| crystal | space group | functional | heat of formation [eV atom⁻¹] |
|---|---|---|---|
| B3Si | Imma | r2SCAN+rVV10 | -0.04 |